When electron carriers in Ga2O4Sn [#40] is calculated with r²SCAN with spin–orbit coupling, the highest power factor over relaxation time (300 K) is 17 ×10¹⁰ W/(m K² s), the highest power factor over relaxation time (600 K) is 37 ×10¹⁰ W/(m K² s) and the highest power factor over relaxation time (900 K) is 47 ×10¹⁰ W/(m K² s). We ran HSE06 with spin–orbit coupling on holes in O11PbTa2V2 [#166] and found that its highest power factor over relaxation time (300 K) is 12 ×10¹⁰ W/(m K² s), its highest power factor over relaxation time (600 K) is 22 ×10¹⁰ W/(m K² s) and its highest power factor over relaxation time (900 K) is 29 ×10¹⁰ W/(m K² s). We ran r²SCAN with spin–orbit coupling on electrons in cubic BaTiO3 [Pm-3m] and found that its highest power factor over relaxation time (300 K) is 28 ×10¹⁰ W/(m K² s), its highest power factor over relaxation time (600 K) is 70 ×10¹⁰ W/(m K² s) and its highest power factor over relaxation time (900 K) is 110 ×10¹⁰ W/(m K² s). We ran HSE06 with spin–orbit coupling on electron carriers in Ca2CrN3 [#2] and found that its highest power factor over relaxation time (300 K) is 10 ×10¹⁰ W/(m K² s), its highest power factor over relaxation time (600 K) is 27 ×10¹⁰ W/(m K² s) and its highest power factor over relaxation time (900 K) is 38 ×10¹⁰ W/(m K² s).